Simulation summary

We ran LDA on InSiTe3 [P-31m] (-2.4% uniaxial strain along [1-100]) and found that its lowest Γ-point phonon frequency excluding acoustic modes (imaginary reported as negative) is 32.24 1/cm.

We ran optPBE-vdW on MgScCuZn [F-43m] and found that its calculated band gap Eg is 0.0 eV.